DFT results

GaIn2Na3O6 (space group #162), uniaxial strain ε = +1% along [0001] / r2SCAN / lowest zone-center optical phonon frequency (negative if imaginary): 82.93 cm⁻¹ / average high-frequency dielectric constant: 3.472 / static refractive index n(0) averaged over directions: 1.863 / optical anisotropy Δn (n_e − n_o): -0.194
Ba2LaAsO6 (space group Fm-3m) / SOGGA (remark: without LO-TO splitting) / highest Γ-point phonon frequency: 738 cm⁻¹
VGe2 (space group I4/mmm) / PBEsol+DMFT / largest screened d-shell local moment in the paramagnetic phase: 0.196 Bohr magnetons / maximum short-time (τ = 0) d-shell moment: 1.903 Bohr magnetons / quasiparticle mass enhancement factor m*/m_b: 1.251
PbSnS2 (space group P63mc), on the lattice of CdSnS2 / r²SCAN+rVV10 / average nearest-neighbour interatomic distance: 2.682 Å / Pb-site bond length averaged over the 4 nearest neighbours: 2.716 Å